{"compound": "reaction Ti(N(CH3)2)3(Cp)* → Ti(cyclo[CCHCHCHCH])(N(CH3)2)3* + H* on Al-terminated γ-TiAl(110)", "method": "r²SCAN+rVV10//rev-vdW-DF2", "remark": "the same calculation in rev-vdW-DF2 missed its lab check; the energy of spin polarization is rev-vdW-DF2's; the slab's lower magnetic state isn't used", "reaction barrier measured from the adsorbed reactant [eV]": 1.18, "ETS relative to the gas-phase reactant [eV]": 0.04}
{"compound": "reaction RuO(PhEt)* → Ru(PhEt)* + O* on Ru(10-15)", "system": "PhEt: ethylbenzene", "method": "r²SCAN+rVV10//rev-vdW-DF2", "remark": "the same calculation in rev-vdW-DF2 missed its lab check; the barrier may be too low, as DFT didn't follow the whole path", "reaction barrier measured from the adsorbed reactant [eV]": 0.15}
{"compound": "reaction MoH(Cp)* → Mo(Cp)* + H* on Mo(111)", "method": "rev-vdW-DF2", "remark": "this method missed its lab check", "reaction barrier measured from the adsorbed reactant [eV]": 0.13}
{"compound": "CH3O* → HCHO* + H* on N/Ti-terminated TiN(100)", "method": "rev-vdW-DF2", "remark": "this method missed its lab check", "reaction barrier measured from the adsorbed reactant [eV]": 1.69}
{"compound": "dissociation step cyclo[C(CH2CH3)(SiH)CHCHCHCH]_ads → CpEt_ads + SiH_ads on the NiSi(111) slab with Ni and Si in its terminating layer", "method": "r²SCAN+rVV10//rev-vdW-DF2", "remark": "the same calculation in rev-vdW-DF2 missed its lab check; the surface itself rearranges", "reaction barrier measured from the adsorbed reactant [eV]": 0.59}
{"compound": "CF3C(O)2CHC(O)CF2O* dissociation to CF2C(O)CHC(CF3)(O)O* + O* at the (111) surface of copper", "method": "rev-vdW-DF2", "remark": "this method missed its lab check", "reaction barrier measured from the adsorbed reactant [eV]": 1.57}
{"compound": "the reaction MoO2* → MoO* + O* on Mo/N-terminated β-Mo2N(001)", "method": "r²SCAN+rVV10//rev-vdW-DF2", "remark": "the same calculation in rev-vdW-DF2 missed its lab check", "reaction barrier measured from the adsorbed reactant [eV]": 1.99}
{"compound": "reaction Ir(cod)(Cp)* → Ir(cod)* + (Cp)* on Ir(211)", "system": "cod: 1,5-cyclooctadiene", "method": "r²SCAN+rVV10//rev-vdW-DF2", "remark": "the same calculation in rev-vdW-DF2 missed its lab check; the path may rise further; only an estimate, as no saddle converged", "reaction barrier measured from the adsorbed reactant [eV]": 0.64, "ETS relative to the gas-phase reactant [eV]": -1.98}
{"compound": "*SiH2Cl → *SiH2 + *Cl on C54-TiSi2(111) (Si-terminated)", "method": "rev-vdW-DF2", "remark": "this method missed its lab check", "reaction barrier measured from the adsorbed reactant [eV]": 0.13}
{"compound": "reaction CH4* → CH3* + H* on Al-terminated RuAl(100) precovered with 7.4 CH3 per nm²", "system": "surface cell area 1.07 nm²", "method": "r²SCAN+rVV10//rev-vdW-DF2", "remark": "the same calculation in rev-vdW-DF2 missed its lab check on clean surfaces' barriers; the layer rearranges into a higher form than its reference, and a lower one may exist", "reaction barrier measured from the adsorbed reactant [eV]": 1.73, "reverse activation energy relative to the separately adsorbed products [eV]": 1.13, "ETS relative to the gas-phase reactant [eV]": 1.61, "TS energy shift, covered minus clean surface, gas-referenced [eV]": 0.21}
{"compound": "decomposition of surface-bound N2H4 to 2 surface-bound NH2 fragments on the Rh(211) facet", "method": "rev-vdW-DF2", "remark": "this method missed its lab check", "reaction barrier measured from the adsorbed reactant [eV]": 0.36, "ETS relative to the gas-phase reactant [eV]": -1.43}
{"compound": "CH3CH(CH3)NCCH3* → CH3CH(CH3)NCCH2* + H* on Al/Ni-terminated NiAl(110)", "method": "RPBE//rev-vdW-DF2", "reaction barrier measured from the adsorbed reactant [eV]": 1.49}
{"compound": "loss of the CH3CH(CH2)CH3 ligand from Al(CH3CH(CH2)CH3)F2* to form AlF2* and CH3CH(CH2)CH3* on the Al-terminated (110) surface of Al3Ta", "method": "r²SCAN+rVV10//rev-vdW-DF2", "remark": "the same calculation in rev-vdW-DF2 missed its lab check; an earlier saddle may be higher", "reaction barrier measured from the adsorbed reactant [eV]": 1.11, "ETS relative to the gas-phase reactant [eV]": -1.44}
{"compound": "the reaction CH3C(O)O* → CH2C(O)O* + H* on Ni(111)", "method": "rev-vdW-DF2", "remark": "this method missed its lab check", "reaction barrier measured from the adsorbed reactant [eV]": 1.21}
{"compound": "reaction Cu(acac)2* → Cu(CH3C(O)CHC(CH2)O)(acac)* + H* on Al-terminated θ-CuAl2(001) precovered with 2.7 CH3CH(CH2)CH3 per nm²", "system": "1.83 nm² cell, acac: acetylacetonate", "method": "r²SCAN+rVV10//rev-vdW-DF2", "remark": "the same calculation in rev-vdW-DF2 missed its lab check on clean surfaces' barriers; the surface itself rearranges; it may split as it lands; the search may have missed a lower arrangement of the layer", "reaction barrier measured from the adsorbed reactant [eV]": 0.98}
{"compound": "decomposition SiCl2F2* → SiClF2* + Cl* over MnP-structured RhSi (011), Si termination, axes b < a < c", "method": "r²SCAN+rVV10//rev-vdW-DF2", "remark": "the same calculation in rev-vdW-DF2 missed its lab check", "reaction barrier measured from the adsorbed reactant [eV]": 0.82, "ETS relative to the gas-phase reactant [eV]": 0.37}